Simulation summary

| crystal | symmetry | theory | product of resistivity and electron mean free path along the least favourable axis [×10⁻¹⁶ Ω m²] |
|---|---|---|---|
| tetragonal In1 Y5 Zn4 | P4/mmm | DFT (r2SCAN) | 27.2 |
| tetragonal Ag4 Sr1 Y3 | P4/mmm | DFT (r2SCAN) | 13.3 |
| triclinic Au5 Ge1 In4 | P1 | DFT (r2SCAN) | 19.5 |
| TaVNiPt | Pmmm | DFT (r2SCAN) | 9.00 |